Simulation summary

Calculations on ZnPt₂Ti (Pmmn, orthorhombic) with r2SCAN yield an imaginary dielectric function ε2 (interband only) at 0.5 eV of 30, an imaginary dielectric function ε2 (interband only) at 0.75 eV of 24, an imaginary dielectric function ε2 (interband only) at 1 eV of 28, an imaginary dielectric function ε2 (interband only) at 1.25 eV of 36, an imaginary dielectric function ε2 (interband only) at 1.5 eV of 31 and an imaginary dielectric function ε2 (interband only) at 2 eV of 25.
With r²SCAN+rVV10, we obtain for Au₂NaCs₃As₂ (Pm, monoclinic) an electron effective mass of 0.49 m₀.
With r²SCAN+rVV10, we obtain for C₁₁H₉ClN₂O₂ (P1̄, triclinic) a 2p orbital population per N atom (occupied states) of 3.6, a N 2p-band center vs. VBM (occupied states) of -4.56 eV, a 3p orbital population per Cl atom (occupied states) of 5.1 and a Cl 3p-band center vs. VBM (occupied states) of -3.25 eV.
With r²SCAN+rVV10, we obtain for Sr2Sn2Bi (P4/mbm) an unscreened intraband plasma energy of 3.42 eV, a minimum unscreened ħω_p over polarizations of 3.26 eV, a lowest plasmon frequency of 12.14 eV, a plasmonic quality factor −ε1/ε2 at 633 nm of 0.32, an αs (opaque sample) of 46 % and a T_lum (film thickness 10 nm) of 28 %.
Calculations on Au₃Nd₃Sb₄ (I4̄3d, cubic) with r²SCAN+rVV10 yield an electron effective mass of 0.28 m₀.
Calculations on Ir₂LaCa₃ (C2/m, monoclinic) with r2SCAN (remark: metallic, and in good metals electrons carry most of the heat) yield a Pugh ratio (K/G) of 2.42, a vl of 3.35 km s⁻¹, a transverse acoustic velocity of 1.73 km s⁻¹, a mean sound velocity vm of 1.94 km s⁻¹, a Debye temperature TD of 194 K and a minimum lattice thermal conductivity of 0.43 W/m-K.
Calculations on Rb2Pu3O8(SeO3)2 (P-1) with r²SCAN+U yield a principal EFG component Vzz at the Rb site of -3.61 ×10²¹ V/m², an electric field gradient asymmetry η at the rubidium nucleus of 0.43, a Rb quadrupolar coupling constant CQ (absolute value) of 11.6 MHz, a position of the highest-frequency peak in the rubidium NQR spectrum of 6.00 MHz, a principal EFG component Vzz at the Se site of -34.9 ×10²¹ V/m² and an electric field gradient asymmetry η at the selenium nucleus of 0.06.
With r²SCAN+rVV10, we obtain for C₅H₉N₃O (P2₁/c, monoclinic) a heat of formation of -0.2 eV per atom.
With r2SCAN, we obtain for Zr2Ni4AlSi3 (P-4m2) a volume-normalized absorption cross section of a small nanosphere in water (400–700 nm) of 14 μm²/μm³ and a volume-normalized absorption cross section of a small nanosphere in water (700–1350 nm) of 7.3 μm²/μm³.
Calculations on RuNiBaP₂ (I4̄m2, tetragonal) with r2SCAN yield a saturation magnetization of 0.064 T and a spin polarization of the density of states at the Fermi level of 26 %.
Calculations on PdHg₂Rb₂Br₈ (C2/m, monoclinic) with r²SCAN+rVV10 yield an electron effective mass of 1.70 m₀.
Calculations on PtFe₂Mo (I4̄m2, tetragonal) with r2SCAN yield a wavelength of the dip in R(λ) of 670 nm and a minimum reflectance of the dip of 56 %.